Simulation summary

## BaCaHf2O6 (Amm2)
vdW-DF-C09 results
remark: doubtful: it includes the strain energy of another functional's geometry
formation enthalpy: -3.66 eV per atom

## indium(I) selenide (Pnnm)
WC results
remark: doubtful: it includes the strain energy of another functional's geometry
formation enthalpy: -0.26 eV per atom

## TaTiP (Pnma)
LAK results
remark: doubtful: it includes the strain energy of another functional's geometry
formation enthalpy: -0.92 eV per atom

## CoFe5 (Amm2)
HSE06 results
remark: doubtful: it includes the strain energy of another functional's geometry
formation enthalpy: 0.53 eV per atom

## Cs2USe4 (I4/mmm)
SevenNet-0 (machine-learned potential) results
formation enthalpy: -1.20 eV per atom

## LiLa2AuO2Te2 (P-4m2)
MACE-MPA-0+D3(BJ) (machine-learned potential) results
formation enthalpy: -2.19 eV per atom

## In5AlP4Sb2 (P3m1)
PET-OMAD-S (machine-learned potential) results
formation enthalpy: -0.15 eV per atom

## InBi2 (P6/mmm)
SevenNet-0 (machine-learned potential) results
formation enthalpy: 0.01 eV per atom

## Y4AgZn (P4/mmm)
vdW-DF-C09 results
formation enthalpy: -0.21 eV per atom

## Ti4VGe3 (I4/mcm)
GGA-PBEsol results
formation enthalpy: -0.71 eV per atom

## Sc7Ni2Te2 (Imm2)
PET-OMat-S (machine-learned potential) results
formation enthalpy: -0.64 eV per atom

## Zr4Co4AlIn (C2/m)
MACE-MPA-0 (machine-learned potential) results
formation enthalpy: -0.38 eV per atom

## Al5P2Bi3 (Imm2)
SCAN results
remark: doubtful: it includes the strain energy of another functional's geometry
formation enthalpy: -0.19 eV per atom

## Zr4InGaC2 (R-3m)
r2SCAN+SOC results
remark: doubtful: it includes the strain energy of another functional's geometry
formation enthalpy: -0.85 eV per atom

## Ti7Co (Pm-3)
GGA-PBEsol results
formation enthalpy: 0.02 eV per atom

## BaZnBi2 (I4/mmm)
vdW-DF2 results
remark: doubtful: it includes the strain energy of another functional's geometry
formation enthalpy: -0.46 eV per atom

## HfMnGaC (P-6m2)
GGA-PBEsol results
formation enthalpy: -0.43 eV per atom

## β-CuCNS (R3m)
HSE06 results
formation enthalpy: 0.09 eV per atom

## selenium disulfide (P63/mmc)
HSE06+D3(BJ) results
remark: doubtful: it includes the strain energy of another functional's geometry
formation enthalpy: 0.63 eV per atom

## InGa3Sb2As2 (P3m1)
SCAN+rVV10 results
formation enthalpy: -0.16 eV per atom

## CaCo2Sn2 (I4/mmm)
MS0 results
formation enthalpy: -0.20 eV per atom

## NbCo3Ni2 (P4/mmm)
MS2 results
remark: doubtful: it includes the strain energy of another functional's geometry
formation enthalpy: 0.01 eV per atom

## Cu4Hg2SnGeSe8 (Amm2)
MACE-MPA-0 (machine-learned potential) results
formation enthalpy: -0.27 eV per atom

## TiRhCoCu (F-43m)
LDA results
formation enthalpy: -0.33 eV per atom

## Nb3VSe10 (Pm)
r2SCAN+D3(BJ) results
formation enthalpy: -0.58 eV per atom

## CrPt6Mn (P4/mmm)
PET-OMat-S (machine-learned potential) results
formation enthalpy: -0.31 eV per atom

## AgNi (P4/mmm)
SevenNet-l3i5 (machine-learned potential) results
formation enthalpy: 0.27 eV per atom

## Ta3W3Ti2 (Immm)
r²SCAN results
formation enthalpy: -0.04 eV per atom

## Sc6Sn2As (P-62m)
r²SCAN results
formation enthalpy: -0.80 eV per atom

## Zn2SnPbAs2Sb2 (Ama2)
GGA-PBEsol results
formation enthalpy: 0.01 eV per atom

## WMoIr2Co4 (Amm2)
optB88-vdW results
remark: doubtful: it includes the strain energy of another functional's geometry
formation enthalpy: -0.16 eV per atom

## Ga5Al3P8 (Amm2)
r²SCAN results
formation enthalpy: -0.60 eV per atom